Simulation summary

| Compound | Functional | Remark | Log10 of the desorption rate constant in s⁻¹ (200 °C) | Log10 of the desorption rate constant in s⁻¹ (300 °C) | Log10 of the desorption rate constant in s⁻¹ (400 °C) |
|---|---|---|---|---|---|
| Al(N(CH3)2)2(MeCp) adsorbed on Al/Sc-terminated Al3Sc(111) | detailed balance with unit sticking on rev-vdW-DF2 | this method missed its lab check on binding energies | -1.7 | 2.2 | 4.9 |
| HN(CH3)2 adsorbed on the Si-terminated (112) surface of tetragonal MoSi2 | detailed balance with unit sticking on rev-vdW-DF2 | this method missed its lab check on binding energies | 3.0 | 5.3 | 7.0 |
| SiF4 on the (110) surface of molybdenum | detailed balance with unit sticking on optB88-vdW//rev-vdW-DF2 | the same calculation in rev-vdW-DF2 missed its lab check on binding energies | 12.1 | 12.5 | 12.7 |
| cyclo[CH2CH2CH2CH2CH2] adsorbed on N/Ti-terminated TiN(100) | detailed balance with unit sticking on r2SCAN+rVV10//rev-vdW-DF2 | the same calculation in rev-vdW-DF2 missed its lab check on binding energies | 10.5 | 11.4 | 12.0 |
| NiCp(NO) adsorbed on Ni(111) | detailed balance with unit sticking on RPBE//rev-vdW-DF2 | the same calculation in rev-vdW-DF2 missed its lab check on binding energies | 11.8 | 12.7 | 13.3 |
| CH4 adsorbed on Ni/Si-terminated NiSi(010) (axes b < a < c) | detailed balance with unit sticking on rev-vdW-DF2 | this method missed its lab check on binding energies | 11.4 | 11.5 | 11.5 |
| Ta(CH3)3Cl2 adsorbate on Al3Ta(110), Al-terminated | detailed balance with unit sticking on optB88-vdW//rev-vdW-DF2 | the same calculation in rev-vdW-DF2 missed its lab check on binding energies; an adsorbed state has a lower form, perhaps behind a barrier | 10.2 | 11.2 | 12.0 |
| CH3NC(CH3)NCH2 adsorbed on Ir(111) | detailed balance with unit sticking on r2SCAN+rVV10//rev-vdW-DF2 | the same calculation in rev-vdW-DF2 missed its lab check on binding energies | -19.8 | -13.0 | -8.2 |